Simulation summary

compound, symmetry, functional, remark, CBM effective mass [m₀]
SrPbZn₂O₂S₂, P3m1, rVV10, -, 0.27
CaAlInO₄, P2₁/m, r2SCAN+D4, -, 0.37
MgAg₂SiTe₄, I4̄2m, r²SCAN, -, 0.15
ordered Na₂AuP₀.₅Sb₀.₅, Amm2, HSE12s, doubtful, 0.20
Na₃TaSe₂Po₂, Fmm2, PBEsol, -, 0.78
AuCoS2, R-3m, HSE06, -, 0.53
K₄CdAs₂, R3̄m, PBEsol, -, 0.23
Cs₂Ga₂Bi₂O, C2/m, r2SCAN+rVV10, -, 0.21
InAlTe2, I4/mcm, AK13, doubtful: the gap is so narrow that the bands may be inverted, 0.57
NaCaAsO₄, I4̄, PBEsol, -, 0.54
PbCd₃Se₂S₂, C2, LAK, -, 0.60
Ru₄As₆BiP, Cm, PBEsol, -, 0.78
Sc₄Ga₃N₇, R3m, r²SCAN, -, 0.46
ScAlPAs, Cm, LDA, -, 1.77
Al2BPAs2, P3m1, SCAN+rVV10, -, 0.19
K₂CrH₅, P4/mmm, r²SCAN, not the ground state; doubtful, 0.77
AgZn₃InTe₅, P1, r²SCAN, -, 0.10
Ag2CdSiTe4, I-42m, r²SCAN, -, 0.09
ordered K₂Te₀.₅Se₀.₅, P4/mmm, HISS+SOC, -, 0.34
BaP₂O₆, P3̄1m, r²SCAN, -, 0.63
Te₃SeO₈, C2, MS-B86bl, -, 0.97
Sn2PtS6, C2/m, rVV10, doubtful, 0.44
MgAu2SiSe4, Pmn21, PBEsol, -, 0.39
AgNa₂LaI₆, R3, r2SCAN+D3(BJ), -, 1.35